Lu2O3 (space group Ia-3), interstitial Li, in the growth that favours it most | r2SCAN with HSE06 band edges | formation energy with Fermi level at valence band top (charge +1) -3.43 eV